- HfTiAl in P6₃/mmc: DFT (LDA) formation energy -0.24 eV per atom
- spinel nickel germanate, uniaxially strained by -3% along [110]: vdW-DF2 mean atomic volume 10.8 Å³ per atom